compound	symmetry	case	theory	remark	result
clean TiN(100) with adsorbed MoF6	-	non-dissociative adsorption, θ = 0.86 nm⁻²	r²SCAN+rVV10	this method missed its lab check	adsorbate binding energy Eb (more negative = stronger binding) -4.94 eV
bare Co(0001) versus amorphous SiO2 with 4.1 OH per nm²	-	initial uptake of MoCl5 after the inhibitor acetylacetone (enol) (100 Pa; a full layer wherever it stays), precursor at 10 Pa	transition-state theory on optB88-vdW//r²SCAN+rVV10 (no better than guessing on published processes)	r2SCAN+rVV10 missed its lab check on sticking probabilities; first steps on ideal surfaces, not a film's selectivity; one patch of a glass that a learned potential made; the slab has a lower form; this approach missed its lab check on selectivity; uptake on Co(0001) is rough; uptake on SiO2 may be too low	lg of the substrate-to-substrate uptake rate ratio, Co(0001) divided by SiO2, T = 550 °C 1.0
amorphous In-Ga oxide (In:Ga = 1:1)	-	O atom (neighbours Ga at 1.87 Å (which has 3 O), Ga at 1.88 Å (4 O), In at 2.21 Å (6 O); 2.9 Å from the defect) at an O vacancy (charge +1; the missing O was bonded to 3 In and 1 Ga; nearest metals Ga at 1.8 Å, In at 2.3 Å, In at 2.6 Å, In at 2.7 Å and Ga at 3.6 Å)	r²SCAN	not checked against measurements; a learned potential made the glass; this form is never the stable one in HSE06	isotropic hyperfine interaction constant of the ¹⁷O nucleus -62.2 MHz; principal ¹⁷O HFCC (smallest in magnitude) -50.7 MHz; ¹⁷O HFC tensor principal value of intermediate magnitude -51.0 MHz; ¹⁷O HFC tensor principal value of greatest magnitude -84.9 MHz
polar orthorhombic (Pca21) HfO2	-	(111) film at 0% biaxial strain, uniform polarization reversal with the polar and spacer layers swapping roles	GGA-PBEsol	not checked against measurements; another path to the same state is lower	switching barrier Eb 87.2 meV per formula unit
PbPt2O4	#2	r2SCAN-optimized geometry with lattice parameters a < b < c	r²SCAN + Boltzmann transport with a constant relaxation time	this method missed its lab check on Hall coefficients for a constant mean free path; so anisotropic that a polycrystal's value can lie far from the mean	direction-averaged ordinary low-field Hall coefficient RH at 295 K (negative for electrons) 0.839 ×10⁻¹⁰ m³/C
reaction Al(C2H5)(Cp)* → Al(C2H5)* + (Cp)* on Al-terminated Al3Ti(110)	-	-	optB88-vdW//rev-vdW-DF2	this method puts whole depositions too far uphill	ΔrE for separately adsorbed species -0.06 eV
stepwise complex formation equilibrium [PbF2(H2O)] + F⁻ ⇌ [PbF3]⁻ + H2O in aqueous medium	-	-	DLPNO-CCSD(T)/CBS//B3LYP-D4 plus ωB97M-V/SMD solvation with no outer waters	the same calculation in ωB97M-V/SMD missed its lab check; the method's mean absolute error on like measurements is 9.5 log units	log K for binding at 25 °C 12.4
Σ13[001](510) symmetrical tilt grain boundary in body-centered cubic iron	-	-	r²SCAN	not checked against measurements; r2SCAN probably overstates its magnetism	W_sep 3.61 J/m2
CH3CH(CH3)OH(ads) → CH3C(CH3)OH(ads) + H(ads) on the Ni(111) surface	-	-	r²SCAN+rVV10//rev-vdW-DF2	the same calculation in rev-vdW-DF2 missed its lab check	ETS − EIS, with the adsorbed reactant as initial state 1.09 eV; transition-state level on the energy profile, with the gas-phase reactant as zero 0.18 eV
gaseous BH3(NH3)	-	name: amminetrihydridoboron	binary-encounter-Bethe (BEB) theory on Hartree-Fock orbitals with an ωB97M-V threshold	not checked against measurements	Maxwellian-averaged ionization rate coefficient at an electron temperature of 2 eV 2e-16 m³/s; Maxwellian-averaged ionization rate coefficient at an electron temperature of 3 eV 1.6e-15 m³/s; Maxwellian-averaged ionization rate coefficient at an electron temperature of 5 eV 1e-14 m³/s; Maxwellian-averaged ionization rate coefficient at an electron temperature of 10 eV 4.9e-14 m³/s
amorphous indium gallium zinc oxide with an atomic ratio of In:Ga:Zn = 2:1:1	-	O atom (neighbours Zn at 1.90 Å (which has 3 O), In at 2.10 Å (4 O), Ga at 2.16 Å (4 O), In at 2.37 Å (6 O); 2.61 Å from the defect) at an O vacancy (charge +1; the missing O was bonded to 1 In, 1 Ga and 1 Zn; nearest metals Ga at 1.8 Å, In at 2.3 Å, Zn at 2.6 Å, Ga at 3.4 Å and Zn at 3.5 Å)	LAK on r²SCAN geometries	a learned potential made the glass; it may ionize in a larger cell; this form is never the stable one in HSE06	Ns↑ − Ns↓ in the atom's PAW sphere 0.013 electrons; atomic p spin population (PAW sphere) 0.084 electrons
a-InGaZnO4 at a low density of 4.75 g/cm³	-	Ga atom (bonded to 4 O at 1.82 to 1.90 Å), pristine, quenched model 8	LAK on r²SCAN geometries	such values missed their lab check; a learned potential made the glass	gallium-71 quadrupolar coupling C_Q -19.5 MHz
single Ti atom on free-standing ML 1T-HfS2 with a top-bottom S vacancy pair at the shortest possible separation	-	-	rev-vdW-DF2 on r²SCAN+rVV10 geometries	the same calculation in r2SCAN+rVV10 missed its lab check; the highest hop lies on one face, not in the crossing	ETS − E_free atom for penetration through the sheet -3.15 eV; energy relative to an adatom on the pristine sheet at the transition state for passing through 1.55 eV
amorphous SiO2 bearing 4.1 OH groups per square nanometer	-	C atom (in a molecule with no bond to the surface; bonded to O and 2 C; one of 2 alike) of intact adsorbed hexafluoroacetylacetone (enol), 0.69 nm⁻² coverage	HSE06 ΔSCF on r²SCAN+rVV10 geometries	its lab check passed, but had no case like this; one small patch, and a learned potential made the glass; the surface is metastable, as it has a lower form	C 1s XPS peak position on a binding-energy scale zeroed at the adsorbate-free surface's vacuum level and calibrated with one measured line 293.88 eV
CoSi2 (cobalt disilicide)	#225	freestanding (111) thin film (t = 3.07 nm), 30 atomic layers thick, terminated on each side by Si 0.77 Å above the next Co plane before relaxation, ordered top-side H adsorption at 8.2×10¹⁴ atoms/cm²	PBEsol on rescaled r²SCAN geometries	not checked against measurements	surface binding energy per adsorbed H atom with respect to ½ H2 (negative if favourable, not ZPE-corrected) -0.45 eV
amorphous In-Ga-Zn oxide (In:Ga:Zn = 1:3:6)	-	Zn atom (bonded to 4 O; 3.44 Å from the defect) at an O vacancy (charge +2; the missing O was bonded to 1 Ga and 3 Zn; nearest metals Zn at 1.9 Å, Zn at 2.4 Å, Ga at 2.8 Å, Zn at 3.0 Å and Zn at 3.1 Å)	LAK on r²SCAN geometries	such values missed their lab check; a learned potential made the glass	nuclear quadrupole coupling constant C_Q of ⁶⁷Zn 18.0 MHz
Cu2O(100) with 5.6 bridging OH per nm² (a model of copper's native oxide)	-	tricarbonyl(trimethylenemethane)ruthenium adsorbed on a full inhibitor layer of acetic acid (bound by AcOH + OH* → C2H3O2* + H2O; 5.6 per nm²), less one molecule per cell,, 1.43 nm² cell	r²SCAN+rVV10	not checked against measurements	energy of molecular adsorption, with negative values meaning bound -0.71 eV
O-covered Mo(110) (0.50 ML, threefold sites, 2×1)	-	C atom (bonded to 3 H and C) of intact adsorbed acetic acid, 0.89 nm⁻² coverage	RPBE ΔSCF on r²SCAN+rVV10 geometries	-	C 1s binding energy (referenced to the Fermi level, calibrated to one measured line) 285.87 eV
clean (110)-oriented RuAl surface	-	surface Ru atom (bonded to 6 Al and 4 Ru, and to 2 I and Ti of the adsorbate; 0.4 Å above the adsorbate-free surface's top heavy atom) beside intact adsorbed TiI4, 1.00 nm⁻² coverage	r²SCAN+rVV10	partly dissociated, with a bond stretched by over 18%; at best metastable, as a reacted form is lower	min. Ru-Al bond distance 2.58 Å; max. Ru-Al bond distance 2.89 Å; shortest Ru–Ru bond length 2.94 Å; Ru-Ru bond length (max) 3.32 Å; shortest surface–adsorbate Ru–I distance 2.76 Å; longest Ru–I bond length to the adsorbate 2.78 Å
uncharged aqueous species [TiO(CH4N2O)(OH)2(H2O)2]	-	distorted octahedral, singlet, ligand bound by 1 carbonyl O; ligand, in any protonation state: urea	ωB97M-V/SMD//B3LYP-D4 with no outer waters	-	Wiberg bond order from Ti to the ligand's carbonyl O 0.34; Ti–oxo Wiberg bond index 1.78; smallest Ti–O(hydroxide) Wiberg bond index (WBI) 0.76; max. WBI(Ti–OH) 0.79; smallest Ti–O(water) Wiberg bond index (WBI) 0.12; WBI_max(Ti–OH₂) 0.23
amorphous indium gallium zinc oxide with an atomic ratio of In:Ga:Zn = 1:1:4	-	Zn atom (bonded to 4 O at 1.95 to 2.07 Å), pristine, quenched model 4	HSE06 on r²SCAN geometries	such values missed their lab check; a learned potential made the glass; the sign means little, as η is near 1	nuclear quadrupole coupling constant C_Q of ⁶⁷Zn -16.1 MHz
substitutional Si_(1−x)As_x (Fd-3m, x = 3.12%, [As] = 1.5×10²¹ cm⁻³)	-	neutral dopants arranged periodically, fixed undoped r2SCAN cell, without spin-orbit interaction	HSE06 on r²SCAN geometries	this method missed its lab check	theoretical band-gap change ΔEg for jellium electron doping of the pure host to the same carrier concentration -0.055 eV; optical effective mass for the same electron doping modelled by a uniform neutralising background instead of dopants 0.353 m0; unscreened ωp of the jellium-compensated pristine host at equal electron concentration 2.46 eV
amorphous TiO2 surface bearing 4.1 OH groups per nm²	-	reaction [C2H5O]* + MoCl5 → Cl* + [C2H5O]MoCl4 at a full inhibitor layer of ethanol (bound by EtOH + OH* → C2H5O* + H2O; 4.1 per nm²), less one molecule per cell,, 10 Pa gas pressure, 1.46 nm² cell	transition-state theory on HSE06-D3(BJ)//r²SCAN+rVV10	not checked against measurements; from a constrained structure, not a true saddle; one patch of a glass that a learned potential made; the adsorbed product is only the whole precursor, with a bridging ligand; the products lie above the transition state; with estimated vibrations	log10(net TOF / s⁻¹) at 250 °C, without competing reactions 4.1; log10(net TOF / s⁻¹) at 400 °C, without competing reactions 4.1; log10(net TOF / s⁻¹) at 550 °C, without competing reactions 3.9
CH2CHCH2 on Ir(211) with 3.7 preadsorbed O atoms per nm²	-	periodic surface cell of 1.09 square nanometres	optB88-vdW//rev-vdW-DF2	the same calculation in rev-vdW-DF2 missed its lab check on clean surfaces	formation energy relative to CH4(g) and H2(g) 1.65 eV; ΔΔE_ads vs. clean surface (positive = weaker binding) 0.81 eV